Computed values

At the AM05 level, a (11-20) film of Co3Cu intermetallic (~7 Å thick ({110} of the parent cubic lattice)) shows a density of states within about 0.2 eV of the Fermi level of 1.029 states/eV per atom, a spin polarisation near the Fermi level of -70.06 % and a largest spin moment on one atom of 1.825 μB.
At the r²SCAN level, a P_{Ge} center (site 2 of 5) in tin germanide (Sn2Ge5) (P-1) (on 1 of 20 sublattice sites) (remark: doubtful) shows a substitution energy of 0.53 eV.
According to r²SCAN, the (110) facet of Hf3Pd5 intermetallic (P4/mmm) (slab thickness = 12.0 Å) has a mean distance to the nearest neighbour of 2.717 Å, a distance between the film's outermost nuclei of 9.619 Å and a shortest distance between two atoms of 2.661 Å.
At the B3LYP level, a Va_{I}⁰ center in Ca4N2ClI (R-3m) (32-site supercell) (remark: doubtful: the run may have ended in a false, metastable or unconverged electronic or spin state) shows a theoretical widest gap near the Fermi level of 1.799 eV, a theoretical gap between filled and empty levels of 0.000 eV and a net spin moment of the cell of 0.500 μB.
According to SCAN+rVV10, the (110) facet of IrCoPtAl intermetallic (P4mm) (slab thickness = 3.9 Å) has a theoretical band gap of 0.00 eV.
According to HSE06@PBE, the LaCO (010) surface (C2/m) (slab thickness = 4.0 Å) has a theoretical band gap of 5.03 eV.
At the r²SCAN level, an Au_{Mg} center in magnesium telluride (MgTe) (F-43m) (on 1 of 27 sublattice sites) shows a net spin moment of the cell of 1 μB and a largest spin moment on one atom of 0.184 μB.
At the GGA-PBEsol level, a W_{Mo}⁰ center (next to 4 Mo and 4 W) in W5Mo3 intermetallic (Pmm2) (32-site supercell) shows a density of states within about 0.4 eV of the Fermi level of 0.534 states/eV per atom.
According to r²SCAN, Sr2AlGeAs (P2_1/m) has a hole mass (harmonic mean over directions) of 0.212 m_e.
At the GGA-PBEsol level, V substituting for Si in orthorhombic BeSiN2 (Pna21) (1 in 8) (remark: doubtful) shows a theoretical widest gap near the Fermi level of 2.546 eV.
At the LDA level, the Mo2P3As (010) surface (Cm) (slab thickness = 4.7 Å) (remark: doubtful: it includes the strain energy of another functional's geometry) shows a surface energy of 2.46 J/m².
At the r²SCAN level, W substituting for Zn in chalcopyrite ZnSnAs2 (I-42d) (10% W) shows a lattice constant a of 5.873 Å, a lattice constant c of 11.81 Å, a mean distance from the doped site to its 4 nearest neighbours of 2.419 Å and a change in volume per atom of 0.688 %.
According to r2SCAN+SOC, the (100) surface of MgLaGa2Al (I-4m2) (10.8 Å film) (remark: doubtful) has a density of states within about 0.2 eV of the Fermi level of 0.351 states/eV per atom.
At the GGA-PBEsol level, InGaP2 (Cmmm) shows a formation energy of -0.22 eV per atom.
At the GGA-PBEsol level, a Va_{Pt}⁰ center (next to 11 Pt and 1 Te) in platinum telluride (Pt8Te) (I4/mmm) (27-site supercell) shows a density of states within about 0.4 eV of the Fermi level of 0.935 states/eV per atom.
At the GGA-PBEsol level, an In_{Mo} center in γ-molybdenum monocarbide (P-6m2) (on 1 of 18 sublattice sites) shows a substitution energy of 5.28 eV.
According to r²SCAN, an O_{C} center (next to 4 Si) in Ge7Si7C2 (P1) (on 1 of 4 sublattice sites) has a lattice constant a of 3.854 Å, a lattice constant b of 6.497 Å, a lattice constant c of 12.42 Å, a mean distance from the doped site to its 4 nearest neighbours of 2.513 Å and a change in volume per atom of 3.857 %.
According to PET-OMat-S (machine-learned potential), the (110) facet of IrNi3 intermetallic (P4/mmm) (slab thickness = 7.3 Å) has a surface energy of 2.42 J/m².
According to optB86b-vdW, the (001) facet of hafnium tantalum germanide (HfTaGe) (P4/nmm) (slab thickness = 22.2 Å) has a theoretical band gap of 0.00 eV.
At the HISS level, Ge substituting for Al in B2 CoAl (Pm-3m) (1 in 16) shows a density of states within about 0.4 eV of the Fermi level of 0.313 states/eV per atom.
At the HISS level, the (110) facet of indium gold antimonide (InAu2Sb) (P4/mmm) (slab thickness = 11.2 Å) shows a theoretical band gap of 0.00 eV.
According to r²SCAN, the Ag2SiS3 (100) surface (Cmc2_1) (slab thickness = 5.7 Å) has an electron affinity of 3.33 eV.
According to r²SCAN, a Pt_{Mn} center in orthorhombic MnAl6 (on 1 of 6 sublattice sites) has a lattice constant a of 7.462 Å, a lattice constant b of 6.440 Å, a lattice constant c of 8.787 Å, a mean distance from the doped site to its 10 nearest neighbours of 2.623 Å and a change in volume per atom of 0.906 %.
At the r²SCAN level, a Va_{Co}⁰ center (site 4 of 7) in Ir5Co7 intermetallic (Pmm2) (48-site supercell) shows a density of states within about 0.4 eV of the Fermi level of 0.886 states/eV per atom, a spin polarisation near the Fermi level of -35.77 %, a net spin moment of the cell of 60.27 μB and a largest spin moment on one atom of 2.127 μB.